Calculated properties

When Heusler LuPd2In (Fm-3m, no. 225) is calculated with r2SCAN, the average Bader volume of Lu is 13.7 Å^3, the average Bader volume of Pd is 20.9 Å^3 and the average Bader volume of In is 18.5 Å^3.
When Ag14AuTe (Amm2) is calculated with r2SCAN, the average Bader volume of Ag is 17.5 Å^3, the average Bader volume of Au is 20.5 Å^3 and the average Bader volume of Te is 22.5 Å^3.
When Pd3Se2 (C2/c) is calculated with r2SCAN, the average Bader volume of Pd is 16.5 Å^3 and the average Bader volume of Se is 19.0 Å^3.
We ran r2SCAN on Sc4Co4Ga (C2/m, no. 12) and found that its average Bader volume of Sc is 11.8 Å^3, its average Bader volume of Co is 20.3 Å^3 and its average Bader volume of Ga is 18.6 Å^3.
We ran r2SCAN+rVV10 on ordered Rb0.375K0.625Br (R-3m, no. 166) and found that its average Bader volume of Rb is 29.0 Å^3, its average Bader volume of K is 22.4 Å^3 and its average Bader volume of Br is 48.5 Å^3.
When dittmarite-type NH4MnPO4·H2O is calculated with r2SCAN+U+rVV10, the average Bader volume of N is 16.6 Å^3, the average Bader volume of H is 2.3 Å^3, the average Bader volume of Mn is 10.1 Å^3, the average Bader volume of P is 2.8 Å^3 and the average Bader volume of O is 15.6 Å^3.
We ran r2SCAN on Sc3Ni8Ag (R3m, no. 160) and found that its average Bader volume of Sc is 10.4 Å^3, its average Bader volume of Ni is 13.7 Å^3 and its average Bader volume of Ag is 17.3 Å^3.
We ran r2SCAN+rVV10 on Bi2Se2IBr (P3m1) and found that its average Bader volume of Bi is 24.2 Å^3, its average Bader volume of Se is 35.2 Å^3, its average Bader volume of I is 43.4 Å^3 and its average Bader volume of Br is 36.5 Å^3.
We ran r2SCAN+rVV10 on Cs3Sr2NpSe6 (C2/m) and found that its average Bader volume of Cs is 38.7 Å^3, its average Bader volume of Sr is 19.9 Å^3, its average Bader volume of Np is 19.8 Å^3 and its average Bader volume of Se is 40.2 Å^3.
We ran r2SCAN on Rh7Ir5 (Cmmm) and found that its average Bader volume of Rh is 13.3 Å^3 and its average Bader volume of Ir is 14.7 Å^3.
When Ca2Au2BiSb (Pm, no. 6) is calculated with r2SCAN+rVV10, the average Bader volume of Ca is 14.0 Å^3, the average Bader volume of Au is 29.1 Å^3, the average Bader volume of Bi is 36.5 Å^3 and the average Bader volume of Sb is 34.5 Å^3.
When YPd4Au7 (P-1, no. 2) is calculated with r2SCAN, the average Bader volume of Y is 13.0 Å^3, the average Bader volume of Pd is 16.3 Å^3 and the average Bader volume of Au is 18.4 Å^3.